intermetallic NbNiSn [F4̄3m]
functional: HSE12s
minimum optical phonon frequency ω_min at the Γ point (imaginary modes negative): 201.3 cm-1

intermetallic Sc₄AuIn₃ [P4/mmm]
functional: PET-MAD-S 1.6 (machine-learned potential)
minimum optical phonon frequency ω_min at the Γ point (imaginary modes negative): 49.90 cm-1

titanium platinum silicide (TiPtSi) [F4̄3m], at p = 4 GPa
functional: DFT (r2SCAN)
minimum optical phonon frequency ω_min at the Γ point (imaginary modes negative): 267.4 cm-1
directionally averaged lattice thermal conductivity κL at room temperature: 34.06 W/(m K)
direction-averaged lattice contribution to the thermal conductivity at room temperature with every element isotopically pure: 35.75 W/(m K)

calcium lanthanum oxide (CaLa₂O₄) [Fd3̄m]
functional: SevenNet-l3i5+D3(BJ) (machine-learned potential)
minimum optical phonon frequency ω_min at the Γ point (imaginary modes negative): 47.60 cm-1

NbV2Rh3 [P4/mmm]
functional: MACE-MPA-0 (machine-learned potential)
minimum optical phonon frequency ω_min at the Γ point (imaginary modes negative): 70.90 cm-1

intermetallic Sc₃Ru₂Cd [P4/mmm]
functional: hybrid DFT (HSE06)
minimum optical phonon frequency ω_min at the Γ point (imaginary modes negative): 81.30 cm-1

Mn3SnGe2 [P6/mmm]
functional: DFT (r2SCAN)
minimum optical phonon frequency ω_min at the Γ point (imaginary modes negative): 93.32 cm-1

Ba₂Sb₂O₇ [Imma]
functional: SevenNet-l3i5 (machine-learned potential)
minimum optical phonon frequency ω_min at the Γ point (imaginary modes negative): 37.13 cm-1

LaSb₂O₄Br [P4/mmm]
functional: DFT (r2SCAN)
minimum optical phonon frequency ω_min at the Γ point (imaginary modes negative): 20.23 cm-1

AlInB₂N₄ [I4̄2m]
functional: PET-OMAD-S (machine-learned potential)
minimum optical phonon frequency ω_min at the Γ point (imaginary modes negative): 247.8 cm-1

cubic perovskite HgCsF₃, under biaxial strain of -3.6% in the (111) plane
functional: DFT (PBEsol)
minimum optical phonon frequency ω_min at the Γ point (imaginary modes negative): 42.19 cm-1

magnesium telluride (MgTe) [R3̄m], uniaxial strain ∥ [112̄0]: +2%, transverse dimensions constant
functional: rVV10
minimum optical phonon frequency ω_min at the Γ point (imaginary modes negative): 57.47 cm-1

magnesium rhodium antimonide (MgRhSb) [F4̄3m]
functional: PET-OMat-S (machine-learned potential)
minimum optical phonon frequency ω_min at the Γ point (imaginary modes negative): 161.9 cm-1

CoSc2 [I4/mcm]
functional: hybrid DFT (HSE06)
minimum optical phonon frequency ω_min at the Γ point (imaginary modes negative): 124.1 cm-1

L21 AlCo₂Mn, under biaxial strain of +1.6% in the (001) plane, other dimensions fixed
functional: hybrid DFT (HSE06)
remark: doubtful
minimum optical phonon frequency ω_min at the Γ point (imaginary modes negative): 172.8 cm-1

VLi₂I₃F [Immm]
functional: DFT (PBEsol)
minimum optical phonon frequency ω_min at the Γ point (imaginary modes negative): -168.6 cm-1